Calculated properties

aqueous conversion of [Sn(C3H4N2)(OH)(H2O)2]⁺ (distorted seesaw, singlet, ligand bound by 1 ring N, protonated at ring N) to [Sn(C3H4N2)(OH)(H2O)]⁺ (trigonal pyramidal, singlet, ligand bound by 1 ring N, protonated at ring N), balanced by liquid water; ligand, in any protonation state: pyrazole by r2SCAN-D4/SMD//B3LYP-D4 with no outer waters (remark: not checked against measurements) => ΔG°(25 °C) -3.0 kJ/mol
aqueous conversion of [Cr(OH)(H2O)4]⁺ (square pyramidal, quintet) to [Cr(OH)(H2O)5]⁺ (octahedral, quintet), balanced by liquid water by PBE0-D3(BJ)/SMD//B3LYP-D4 with no outer waters (remark: not checked against measurements) => ΔG°(25 °C) 10.0 kJ/mol
aqueous conversion of [Ce(OH)(H2O)7]²⁺ (dodecahedral, doublet) to [Ce(OH)(H2O)5]²⁺ (octahedral, doublet), balanced by liquid water by PBE0-D3(BJ)/SMD//B3LYP-D4 with no outer waters (remark: not checked against measurements) => ΔG°(25 °C) 0.7 kJ/mol
the aqueous conversion of [As(C3H3O4)(OH)2] (trigonal pyramidal, singlet, ligand bound by 1 carboxyl O, protonated at carboxyl O) to [As(C3H2O4)(OH)] (trigonal pyramidal, singlet, ligand bound by 2 carboxyl O), balanced by liquid water; ligand, in any protonation state: malonate by LC-ωPBE-D3(BJ)/SMD//B3LYP-D4 with no outer waters (remark: not checked against measurements) => ΔG°(25 °C) 10.3 kJ/mol
aqueous conversion of [La(HPO4)(H2O)8]⁺ (capped square antiprismatic, singlet, ligand bound by 1 phosphoryl O, protonated at phosphoryl O) to [La(HPO4)(H2O)7]⁺ (dodecahedral, singlet, ligand bound by 1 phosphoryl O, protonated at phosphoryl O), balanced by liquid water; ligand, in any protonation state: phosphate by ωB97M-V/SMD//B3LYP-D4 with no outer waters (remark: not checked against measurements) => ΔG°(25 °C) 0.0 kJ/mol
aqueous conversion of [Ga(NH3)4(H2O)2]³⁺ (octahedral, singlet) to [Ga(NH3)4(H2O)]³⁺ (trigonal bipyramidal, singlet), balanced by liquid water by ωB97M-V/SMD//B3LYP-D4 with no outer waters (remark: not checked against measurements) => ΔG°(25 °C) 12.3 kJ/mol
aqueous conversion of [TiO(C2F3O2)(OH)(H2O)3] (distorted octahedral, singlet, ligand bound by 1 carboxyl O) to [Ti(C2F3O2)(OH)3(H2O)2] (octahedral, singlet, ligand bound by 1 carboxyl O), balanced by liquid water; ligand, in any protonation state: trifluoroacetate by r2SCAN-D4/SMD//B3LYP-D4 with no outer waters (remark: not checked against measurements) => ΔG°(25 °C) -16.9 kJ/mol
aqueous conversion of [Cu(C6H4N3)(H2O)] (linear, singlet, ligand bound by 1 ring N) to [Cu(C6H5N3)(OH)] (linear, singlet, ligand bound by 1 ring N, protonated at ring N), balanced by liquid water; ligand, in any protonation state: benzotriazole by LC-ωPBE-D3(BJ)/SMD//B3LYP-D4 with no outer waters (remark: not checked against measurements) => ΔG°(25 °C) 4.8 kJ/mol
the aqueous conversion of [Y(HO2)(OH)(H2O)5]⁺ (distorted dodecahedral, singlet, ligand bound by 1 O and 1 OH, protonated at coordinated O) to [Y(HO2)(OH)(H2O)4]⁺ (pentagonal bipyramidal, singlet, ligand bound by 1 O and 1 OH, protonated at coordinated O), balanced by liquid water; ligand, in any protonation state: peroxide by r2SCAN-D4/SMD//B3LYP-D4 with no outer waters (remark: not checked against measurements) => ΔG°(25 °C) -1.6 kJ/mol
aqueous conversion of [WOCl(OH)2(H2O)2] (distorted octahedral, doublet) to [WOCl(OH)2(H2O)] (square pyramidal, doublet), balanced by liquid water by LC-ωPBE-D3(BJ)/SMD//B3LYP-D4 with no outer waters (remark: not checked against measurements) => ΔG°(25 °C) 5.9 kJ/mol
aqueous conversion of [Ti(H3SiO4)(OH)3(H2O)2] (distorted octahedral, singlet, ligand bound by 1 O, protonated at O ×3) to [Ti(H3SiO4)(OH)3] (tetrahedral, singlet, ligand bound by 1 O, protonated at O ×3), balanced by liquid water; ligand, in any protonation state: silicate by ωB97M-V/SMD//B3LYP-D4 with no outer waters (remark: not checked against measurements) => ΔG°(25 °C) -5.8 kJ/mol
aqueous conversion of [Zr(H3SiO4)2(OH)2(H2O)3] (pentagonal bipyramidal, singlet, ligand bound by 2 O, protonated at O ×6) to [Zr(H3SiO4)2(OH)2(H2O)2] (octahedral, singlet, ligand bound by 2 O, protonated at O ×6), balanced by liquid water; ligand, in any protonation state: silicate by LC-ωPBE-D3(BJ)/SMD//B3LYP-D4 with no outer waters (remark: not checked against measurements) => ΔG°(25 °C) -23.7 kJ/mol
the aqueous conversion of [HfCl(OH)4(H2O)]⁻ (octahedral, singlet) to [HfCl(OH)4]⁻ (trigonal bipyramidal, singlet), balanced by liquid water by ωB97M-V/SMD//B3LYP-D4 with no outer waters (remark: not checked against measurements) => ΔG°(25 °C) 9.7 kJ/mol
the aqueous conversion of [InF5(H2O)]²⁻ (octahedral, singlet) to [InF5]²⁻ (trigonal bipyramidal, singlet), balanced by liquid water by r2SCAN-D4/SMD//B3LYP-D4 with no outer waters (remark: not checked against measurements) => ΔG°(25 °C) 7.9 kJ/mol
the aqueous conversion of [Au(C6H4N3)(H2O)] (linear, singlet, ligand bound by 1 ring N) to [Au(C6H5N3)(OH)] (linear, singlet, ligand bound by 1 ring N, protonated at ring N), balanced by liquid water; ligand, in any protonation state: benzotriazole by LC-ωPBE-D3(BJ)/SMD//B3LYP-D4 with no outer waters (remark: not checked against measurements) => ΔG°(25 °C) -4.4 kJ/mol
aqueous conversion of [MoCl2(OH)3(H2O)]⁻ (distorted octahedral, triplet) to [MoCl2(OH)3]⁻ (trigonal bipyramidal, triplet), balanced by liquid water by PBE0-D3(BJ)/SMD//B3LYP-D4 with no outer waters (remark: not checked against measurements) => ΔG°(25 °C) -15.9 kJ/mol
aqueous conversion of [Cu(NH3)3(H2O)]⁺ (tetrahedral, singlet) to [Cu(NH3)3]⁺ (trigonal planar, singlet), balanced by liquid water by ωB97M-V/SMD//B3LYP-D4 with 12 explicit outer waters and a learned potential's vibrations (remark: not checked against measurements; unsure by about 10 kJ/mol) => ΔG°(25 °C) 16.0 kJ/mol
aqueous conversion of [Ge(C3H4O3)(OH)2(H2O)] (trigonal bipyramidal, singlet, ligand bound by 1 alcohol O and 1 carboxyl O) to [Ge(C3H4O3)(OH)2] (tetrahedral, singlet, ligand bound by 1 alcohol O and 1 carboxyl O), balanced by liquid water; ligand, in any protonation state: L-lactate by ωB97M-V/SMD//B3LYP-D4 with no outer waters (remark: not checked against measurements) => ΔG°(25 °C) 10.4 kJ/mol
the aqueous conversion of [Zr(C2H3O2)(OH)(H2O)6]²⁺ (dodecahedral, singlet, ligand bound by 1 carboxyl O) to [Zr(C2H3O2)(OH)(H2O)5]²⁺ (dodecahedral, singlet, ligand bound by 2 carboxyl O), balanced by liquid water; ligand, in any protonation state: acetate by ωB97M-V/SMD//B3LYP-D4 with no outer waters (remark: not checked against measurements) => ΔG°(25 °C) -21.4 kJ/mol
aqueous conversion of [Zn(C7H6N2)(OH)(H2O)2]⁺ (tetrahedral, singlet, ligand bound by 1 ring N, protonated at ring N) to [Zn(C7H5N2)(H2O)5]⁺ (octahedral, singlet, ligand bound by 1 ring N), balanced by liquid water; ligand, in any protonation state: benzimidazole by ωB97M-V/SMD//B3LYP-D4 with 12 explicit outer waters and a learned potential's vibrations (remark: not checked against measurements; unsure by about 10 kJ/mol) => ΔG°(25 °C) 14.0 kJ/mol
aqueous conversion of [Cd(CH2N5)(H2O)5]⁺ (distorted octahedral, singlet, ligand bound by 1 ring N) to [Cd(CH2N5)(H2O)5]⁺ (octahedral, singlet, ligand bound by 1 ring N), ligand, in any protonation state: 5-aminotetrazolate by r2SCAN-D4/SMD//B3LYP-D4 with no outer waters (remark: not checked against measurements) => ΔG°(25 °C) -4.0 kJ/mol
the aqueous conversion of [TeCl(OH)3(H2O)2] (distorted octahedral, singlet) to [TeCl(OH)3] (seesaw, singlet), balanced by liquid water by PBE0-D3(BJ)/SMD//B3LYP-D4 with no outer waters (remark: not checked against measurements) => ΔG°(25 °C) -18.3 kJ/mol
aqueous conversion of [MoF(OH)4(H2O)]⁻ (distorted octahedral, triplet) to [MoF(OH)4]⁻ (trigonal bipyramidal, triplet), balanced by liquid water by r2SCAN-D4/SMD//B3LYP-D4 with no outer waters (remark: not checked against measurements) => ΔG°(25 °C) -11.9 kJ/mol
the aqueous conversion of [HfF(OH)2(H2O)4]⁺ (pentagonal bipyramidal, singlet) to [HfF(OH)2(H2O)5]⁺ (dodecahedral, singlet), balanced by liquid water by LC-ωPBE-D3(BJ)/SMD//B3LYP-D4 with no outer waters (remark: not checked against measurements) => ΔG°(25 °C) 28.0 kJ/mol
aqueous conversion of [Fe(OH)2(H2O)3] (distorted trigonal bipyramidal, quintet) to [Fe(OH)2(H2O)2] (tetrahedral, quintet), balanced by liquid water by r2SCAN-D4/SMD//B3LYP-D4 with no outer waters (remark: not checked against measurements) => ΔG°(25 °C) -3.5 kJ/mol
aqueous conversion of [VF4(H2O)2]⁻ (octahedral, triplet) to [VF4(H2O)]⁻ (trigonal bipyramidal, triplet), balanced by liquid water by LC-ωPBE-D3(BJ)/SMD//B3LYP-D4 with no outer waters (remark: not checked against measurements) => ΔG°(25 °C) 4.6 kJ/mol
the aqueous conversion of [Pb(NH3)3(H2O)2]²⁺ (roughly square pyramidal, singlet) to [Pb(NH3)3]²⁺ (trigonal pyramidal, singlet), balanced by liquid water by r2SCAN-D4/SMD//B3LYP-D4 with no outer waters (remark: not checked against measurements) => ΔG°(25 °C) -5.1 kJ/mol
aqueous conversion of [Ti(C3H3O4)2(OH)2(H2O)] (distorted octahedral, singlet, ligand bound by 3 carboxyl O, protonated at carboxyl O ×2) to [Ti(C3H2O4)(C3H3O4)(OH)(H2O)2] (octahedral, singlet, ligand bound by 3 carboxyl O, protonated at carboxyl O), balanced by liquid water; ligand, in any protonation state: malonate by PBE0-D3(BJ)/SMD//B3LYP-D4 with no outer waters (remark: not checked against measurements) => ΔG°(25 °C) 0.6 kJ/mol
aqueous conversion of [CuI(H2O)4]⁺ (square pyramidal, doublet) to [CuI(H2O)5]⁺ (octahedral, doublet), balanced by liquid water by LC-ωPBE-D3(BJ)/SMD//B3LYP-D4 with no outer waters (remark: not checked against measurements) => ΔG°(25 °C) 7.3 kJ/mol
the aqueous conversion of [TiO(OH)4]²⁻ (distorted square pyramidal, singlet) to [TiO2(OH)2]²⁻ (tetrahedral, singlet), balanced by liquid water by r2SCAN-D4/SMD//B3LYP-D4 with no outer waters (remark: not checked against measurements) => ΔG°(25 °C) 19.2 kJ/mol
aqueous conversion of [Fe(CH3N5)(OH)2(H2O)3]⁺ (distorted octahedral, sextet, ligand bound by 1 ring N, protonated at ring N) to [Fe(CH3N5)(OH)2(H2O)2]⁺ (square pyramidal, sextet, ligand bound by 1 ring N, protonated at ring N), balanced by liquid water; ligand, in any protonation state: 5-aminotetrazolate by r2SCAN-D4/SMD//B3LYP-D4 with no outer waters (remark: not checked against measurements) => ΔG°(25 °C) 8.9 kJ/mol
aqueous conversion of [Cu(HO2)3(H2O)]⁻ (square planar, doublet, ligand bound by 3 O, protonated at O ×3) to [Cu(HO2)3]⁻ (T-shaped, doublet, ligand bound by 3 O, protonated at O ×3), balanced by liquid water; ligand, in any protonation state: peroxide by PBE0-D3(BJ)/SMD//B3LYP-D4 with no outer waters (remark: not checked against measurements) => ΔG°(25 °C) 11.9 kJ/mol